Sb$_3$Ga$_4$As$_7$ in R3m, No. 160 was studied in SCAN (remark: doubtful: it includes the strain energy of another functional's geometry), where its formation energy per atom equals -0.10 eV/atom. Mg4Zn3O7 in C2/m (C2/m order with 48% unlike pairs) was studied in MACE-MPA-0 (machine-learned potential), where its formation energy per atom equals -2.24 eV/atom. When ZnSiO3 (phase not stated) is measured, the formation enthalpy is -294.6 kcal/mol (298 K). Within DFT (PBEsol), ZnSiO3 in Pnma is found to have a formation energy per atom of -2.18 eV/atom. CdZn2Se3 in Cm (Cm order) was studied in DFT (PBE), where its formation energy per atom equals -0.66 eV/atom. LuFe$_2$Al$_{10}$ in Cmcm, No. 63 was studied in DFT (PBE), where its formation energy per atom equals -0.34 eV/atom. Within r2SCAN meta-GGA, Mg4Al6O12S in I-43m (remark: doubtful: it includes the strain energy of another functional's geometry) is found to have a formation energy per atom of -3.13 eV/atom. Within DFT-LDA, KTl$_2$AsO$_4$ in I$\bar{4}$2m, No. 121 is found to have a formation energy per atom of -1.30 eV/atom. Ca$_2$SnSb in Amm2, No. 38 was studied in DFT-LDA, where its formation energy per atom equals -0.79 eV/atom. Within r2SCAN meta-GGA, Cu$_2$VN$_2$Br in P$\bar{6}$m2, No. 187 (remark: doubtful: it includes the strain energy of another functional's geometry) is found to have a formation energy per atom of -0.08 eV/atom. Ru$_3$Cu in Pmm2, No. 25 was studied in DFT (PBE), where its formation energy per atom equals 0.23 eV/atom. Cr$_3$Ge in Pm$\bar{3}$m, No. 221 was studied in PET-OMat-S (machine-learned potential), where its formation energy per atom equals 0.11 eV/atom. LiSn$_2$C$_4$ in Amm2, No. 38 was studied in PBE+D2 (remark: doubtful: it includes the strain energy of another functional's geometry), where its formation energy per atom equals 0.62 eV/atom. In the lab, CoI2 (P-3m1) shows a formation enthalpy of -87.86 kJ/mol, or -0.30355 eV/atom (298 K). Within MACE-MPA-0 (machine-learned potential), CoI$_2$ in P4/mmm, No. 123 (remark: not the ground state; doubtful: it includes the strain energy of another functional's geometry) is found to have a formation energy per atom of 0.21 eV/atom. Within PBE+U, KLaNiO3 in C2/m is found to have a formation energy per atom of -2.27 eV/atom. Measurements on PbSe (Fm-3m) find a formation enthalpy of -100 kJ/mol (clausthalite, 298.15 K). Within PET-MAD-S 1.6 (machine-learned potential), rock-salt PbSe (remark: doubtful: it includes the strain energy of another functional's geometry) is found to have a formation energy per atom of -0.69 eV/atom. Within DFT (PBE), Al$_3$NAs$_2$ in P3m1, No. 156 is found to have a formation energy per atom of -0.41 eV/atom. La$_2$AgGaSb$_4$ in P$\bar{4}$m2, No. 115 was studied in PET-OMAD-S (machine-learned potential) (remark: doubtful: it relaxed to a cell whose proportions differ from the given one's by over 8%), where its formation energy per atom equals -0.65 eV/atom. BiMnO$_3$ in C2/m, No. 12 was studied in rev-vdW-DF2, where its formation energy per atom equals -1.49 eV/atom. L12 AuAg$_3$ was studied in DFT (PBEsol), where its formation energy per atom equals -0.04 eV/atom. LaNi$_3$Ga$_2$ in P$\bar{6}$2m, No. 189 was studied in DFT (PBE), where its formation energy per atom equals -0.52 eV/atom. Within DFT (PBEsol), Sr$_2$NbRuO$_6$ in I4/m, No. 87 is found to have a formation energy per atom of -2.54 eV/atom. W3SnS3Se5 in P3m1 was studied in rSCAN (remark: doubtful: it includes the strain energy of another functional's geometry), where its formation energy per atom equals -0.49 eV/atom. Within PET-MAD-S 1.6 (machine-learned potential), Mg$_3$Au in P6$_3$/mmc, No. 194 is found to have a formation energy per atom of -0.42 eV/atom. In$_2$GaAlSb$_4$ in P3m1, No. 156 was studied in DFT-LDA (remark: doubtful: it includes the strain energy of another functional's geometry), where its formation energy per atom equals -0.07 eV/atom.